Computed values

When NbW2O8 [Cmmm] is calculated with CHGNet 0.3.0 (machine-learned potential), the incompressibility is 241 GPa.
We ran PBEsol on Ga4PN3 [P-43m] (keeping the Ga4AsN3 lattice) and found that its incompressibility is 125 GPa.
We ran LDA on SiGe [P-6m2] and found that its incompressibility is 85 GPa.
We ran PBE on Zn4Se3S [Pm-3m] and found that its incompressibility is 75 GPa.
We ran PBE on Zn5HgSe2Te4 [P3m1] and found that its incompressibility is 44 GPa.
We ran PBEsol on HfTiN2 [P4/mmm] and found that its incompressibility is 290 GPa.
We ran PET-OMat-S (machine-learned potential) on YGaAlN3 [Cm] and found that its incompressibility is 154 GPa.
When Ni2Co3AgAl6 [P-3m1] is calculated with PET-OMat-S (machine-learned potential), the incompressibility is 146 GPa.
When Fe2CoNi [Cmcm] is calculated with PET-OMat-S (machine-learned potential), the incompressibility is 179 GPa.
When LuPd4P2 [P42/mnm] is calculated with SevenNet-l3i5 (machine-learned potential), the incompressibility is 128 GPa.
When rutile SnO2 [P42/mnm] is calculated with r2SCAN, the incompressibility is 215 GPa. Experiment gives it a bulk modulus of 218 GPa (cassiterite, isothermal).
When HfTa3NbC5 [I4mm] is calculated with SevenNet-l3i5 (machine-learned potential), the incompressibility is 297 GPa.
We ran PBE on AuIn3 [P4/mmm] and found that its incompressibility is 38 GPa.
When CoCuSn8 [C222] is calculated with MACE-MPA-0 (machine-learned potential), the incompressibility is 56 GPa.
When Ga2AlP2Sb [P3m1] (keeping the Ga2AlAs2Sb lattice) is calculated with PBEsol, the incompressibility is 49 GPa.
When KBiTe2 [R-3m] is calculated with SevenNet-0 (machine-learned potential), the incompressibility is 24 GPa.